DFT results

When TlIn5Se7 in P21/m, no. 11 is calculated with r2SCAN+rVV10, the binding energy of a hydrogen-like donor is 5.6 meV, the orbital radius of a hydrogen-like donor is 43.3 Å and the static permittivity that screens a point charge is 30.0.
We ran r2SCAN+rVV10 on AgIn5Te8 in P-42m, no. 111 and found that its binding energy of a hydrogen-like donor is 9.6 meV, its orbital radius of a hydrogen-like donor is 59.6 Å and its static permittivity that screens a point charge is 12.5.
When KNaSe in Pnma is calculated with r2SCAN+rVV10, the binding energy of a hydrogen-like donor is 83.4 meV, the orbital radius of a hydrogen-like donor is 12.0 Å and the static permittivity that screens a point charge is 7.5.
When wurtzite-kesterite Ag2ZnSiS4 is calculated with r²SCAN, the binding energy of a hydrogen-like donor is 46.0 meV, the orbital radius of a hydrogen-like donor is 18.4 Å and the static permittivity that screens a point charge is 8.5.
When BaSn3O4 in P-62c, no. 190 is calculated with r²SCAN, the binding energy of a hydrogen-like donor is 62.8 meV, the orbital radius of a hydrogen-like donor is 9.1 Å and the static permittivity that screens a point charge is 12.6.
When ZrS3 in P21/m is calculated with r2SCAN+rVV10, the binding energy of a hydrogen-like donor is 202.4 meV, the orbital radius of a hydrogen-like donor is 3.8 Å and the static permittivity that screens a point charge is 9.6.
When monoclinic Cu2SiS3 in Cc is calculated with r²SCAN, the binding energy of a hydrogen-like donor is 44.6 meV, the orbital radius of a hydrogen-like donor is 16.7 Å and the static permittivity that screens a point charge is 9.7.
When Zn4BeS5 in I-4m2, no. 119 is calculated with r²SCAN, the binding energy of a hydrogen-like donor is 49.8 meV, the orbital radius of a hydrogen-like donor is 17.2 Å and the static permittivity that screens a point charge is 8.4.
We ran r²SCAN on Mg4Sb2O9 in P-3c1, no. 165 and found that its binding energy of a hydrogen-like donor is 80.9 meV, its orbital radius of a hydrogen-like donor is 9.7 Å and its static permittivity that screens a point charge is 9.1.
When BeSnP2 in I-42d, no. 122 is calculated with r²SCAN, the binding energy of a hydrogen-like donor is 44.3 meV, the orbital radius of a hydrogen-like donor is 13.2 Å and the static permittivity that screens a point charge is 11.8.
We ran r²SCAN on chalcopyrite ZnGeP2 in I-42d and found that its binding energy of a hydrogen-like donor is 37.8 meV, its orbital radius of a hydrogen-like donor is 15.4 Å and its static permittivity that screens a point charge is 12.2.
We ran r2SCAN+rVV10 on BaS3 in P-421m and found that its binding energy of a hydrogen-like donor is 96.7 meV, its orbital radius of a hydrogen-like donor is 7.0 Å and its static permittivity that screens a point charge is 11.1.